Sm3AlO6 in P21/c | G0W0@r2SCAN (remark: 4f levels left out) | quasi-particle gap from single-shot GW: 6.75 eV